DFT results

WC predicts that ordered Si0.5Ge0.125Sn0.375 (space group P2) has a density of states within about 0.2 eV of the Fermi level of 0.041 states/eV per atom. LDA gives δ-vanadium(III) nitride a density of states within about 0.2 eV of the Fermi level of 0.840 states/eV per atom. rev-vdW-DF2 predicts that CuPd5P2As2 (space group Fmm2) (+2.4% biaxial strain parallel to (010)) has a density of states within about 0.2 eV of the Fermi level of 0.650 states/eV per atom. PBE predicts that W2Nb2C3 (space group I4/mmm) has a density of states within about 0.2 eV of the Fermi level of 0.502 states/eV per atom. r2SCAN gives Fe2Co3Cu3 (space group P4mm) a density of states within about 0.2 eV of the Fermi level of 0.644 states/eV per atom, a spin polarisation near the Fermi level of -60.29 % and a largest spin moment on one atom of 3.004 μB. PBEsol predicts that NbTiSi2 (space group Pmmm) has a density of states within about 0.2 eV of the Fermi level of 0.606 states/eV per atom and a mean Fermi velocity of 4.486 10⁵ m/s. revPBE gives a sheet of CuGeO2 (in the unit cell of CuSnO2) (remark: doubtful) a density of states within about 0.2 eV of the Fermi level of 0.248 states/eV per atom. TPSS gives collapsed tetragonal calcium iron arsenide (-1.6% biaxial strain parallel to (110)) a density of states within about 0.2 eV of the Fermi level of 0.487 states/eV per atom, an energy relative to the unstrained cell of 5.431 meV/atom and a mean in-plane stress, positive in tension of -3.410 GPa.